Q: What does DFT-LDA give for monoclinic TiVCo2Si2 [P21/m] (biaxial ε_∥ = +1%, (001) plane)?
A: The largest Co–ligand distance in the first coordination shell is 2.297 Å and the out-of-plane strain ε_⊥ for the (001) orientation is -0.762 %.

Q: What does GGA-PBE give for cubic Ba2RuTaO6 [Fm-3m]?
A: The formation energy is -2.43 eV atom⁻¹.

Task: estimate the GFN1-xTB (tight binding) result for monoclinic In2Ga3AlP6 [Cm] (remark: without LO-TO splitting).
Answer: highest optical phonon frequency at Γ 342 cm^-1

Task: estimate the PET-OMat-S+D3(BJ) (machine-learned potential) result for rhombohedral ordered GaSe0.75S0.25 [R3m] (biaxial ε_∥ = +1.6%, (0001) plane).
Answer: E(ε) − E(0) 4.306 meV/atom and average in-plane normal stress (+ tensile, − compressive) 1.759 GPa